Calculated properties

We ran r2SCAN meta-GGA on Au impurity at the bcc-Mo Σ11(332)[1-10] STGB (1 solute atom per 0.93 nm²) (remark: this method missed its lab check) and found that its lowest segregation energy, referenced to a substitutional site in bulk Mo (negative values favour segregation) is -1.42 eV.